{"compound": "h-BN", "space_group": "P63/mmc", "system": "O on N's site next to Si on B's site, at the measured lattice, charge -1, spin 1/2, about C1 symmetry, nucleus: B with 3 N at 1.43 to 1.46 Å, 2.98 Å from the atom with the most spin", "method": "HSE06 hybrid DFT", "remark": "this charge is never the stable one; in a test radical the isotropic part was over 25% off the all-electron value", "smallest-magnitude principal value of the ¹¹B hyperfine tensor [MHz]": -1.04, "intermediate-magnitude principal value of A(¹¹B) [MHz]": -1.31, "boron-11 HFC principal value (largest in magnitude) [MHz]": 5.08, "core-polarization correction to the ¹¹B Fermi-contact hyperfine coupling [MHz]": -1.65}